trigonal NaLi<sub>2</sub>YSb<sub>2</sub> [P-3m1] was studied in r²SCAN shifted to the HSE06 gap, where its ordinary-ray index of refraction at a wavelength of 589 nm equals 5.15 and its refractive index n<sub>c</sub> at 589 nm equals 3.43.
Within r²SCAN shifted to the HSE06 gap, trigonal Na<sub>3</sub>Al(BO<sub>3</sub>)<sub>2</sub> [P-3m1] is found to have an ordinary-ray index of refraction at a wavelength of 589 nm of 1.58 and a refractive index n<sub>c</sub> at 589 nm of 1.55.
rhombohedral RbAuBr<sub>2</sub> [R-3m] was studied in r²SCAN shifted to the HSE06 gap+SOC, where its ordinary-ray index of refraction at a wavelength of 589 nm equals 1.56 and its refractive index n<sub>c</sub> at 589 nm equals 1.79.
Within r²SCAN+U shifted to the HSE06 gap, tetragonal Ba<sub>2</sub>CrHfO<sub>6</sub> [I4/mmm] is found to have an ordinary-ray index of refraction at a wavelength of 589 nm of 2.46 and a refractive index n<sub>c</sub> at 589 nm of 2.18.
Rb2Ag2MgBr6 [C2/m] was studied in r²SCAN+rVV10 shifted to the HSE06 gap, where its index of refraction at 589 nm for light polarized 21° from the c-axis equals 1.84, its n (E ∥ b, λ = 589 nm) equals 1.89 and its refractive index at 589 nm in a direction 10° from the a axis equals 1.94.
Within r²SCAN+U+rVV10 shifted to the HSE06 gap, hexagonal NiO<sub>2</sub> [P6<sub>3</sub>/mmc] is found to have an ordinary-ray index of refraction at a wavelength of 589 nm of 3.42 and a refractive index n<sub>c</sub> at 589 nm of 2.55.
monoclinic K<sub>2</sub>NaHgF<sub>6</sub> [P2<sub>1</sub>/c] was studied in r²SCAN shifted to the HSE06 gap, where its refractive index at 589 nm in a direction 10° from the a axis equals 1.51, its n (E ∥ b, λ = 589 nm) equals 1.64 and its index of refraction at 589 nm for light polarized 25° from the c-axis equals 1.77.
Within r²SCAN shifted to the HSE06 gap, monoclinic ZnAl<sub>2</sub>Se<sub>2</sub>S<sub>2</sub> [Pm] is found to have a n (E ∥ b, λ = 589 nm) of 2.33, an index of refraction at 589 nm for light polarized 24° from the c-axis of 2.37 and a refractive index at 589 nm in a direction 23° from the a axis of 2.38.